{"formula": "P at the grain boundary of a Σ3 (110) twist bicrystal of bcc Mo", "case": "substitutional at Mo site, 4.75 solute atoms/nm²", "xc": "PBEsol + Landauer transport", "remark": "the same calculation in r2SCAN missed its lab check on pure metals' clean boundaries; the solute changed the boundary's structure; may not be converged", "specific resistance added to the clean boundary's [fΩ m²]": 0.163, "specific resistance [fΩ m²]": 0.904, "mean electron reflection probability [%]": 52.0, "Landauer conductance per area [×10¹⁵ S/m²]": 0.5751}
{"formula": "H at the Σ5 [001] symmetric tilt grain boundary with (310) boundary plane in fcc Cu", "case": "interstitial site, solute coverage 1.24 atoms/nm²", "xc": "PBEsol + Landauer transport", "remark": "the same calculation in r2SCAN missed its lab check on pure metals' clean boundaries; may not be converged", "specific resistance added to the clean boundary's [fΩ m²]": 0.015, "specific resistance [fΩ m²]": 0.166, "mean electron reflection probability [%]": 16.0, "Landauer conductance per area [×10¹⁵ S/m²]": 0.9635}
{"formula": "N at the Σ3 (111)[1-10] symmetric tilt grain boundary (coherent twin) in fcc Rh", "case": "interstitial, 3.2 solute atoms per nm²", "xc": "r2SCAN + Landauer transport", "remark": "this method missed its lab check on pure metals' clean boundaries; the solute hardly binds there; the solute's site lies off the boundary plane; may not be converged", "specific resistance added to the clean boundary's [fΩ m²]": 0.119, "specific resistance [fΩ m²]": 0.192, "mean electron reflection probability [%]": 29.9, "Landauer conductance per area [×10¹⁵ S/m²]": 1.551}
{"formula": "symmetric Σ5 [001] tilt grain boundary on the (310) plane of CsCl-type NiAl containing Ti in place of Al", "case": "3.86 at/nm² of solute", "xc": "r2SCAN + Landauer transport", "remark": "this method missed its lab check on pure metals' clean boundaries; the solute changed the boundary's structure; may not be converged", "specific resistance added to the clean boundary's [fΩ m²]": 0.324, "specific resistance [fΩ m²]": 0.898, "mean electron reflection probability [%]": 47.4, "Landauer conductance per area [×10¹⁵ S/m²]": 0.5273}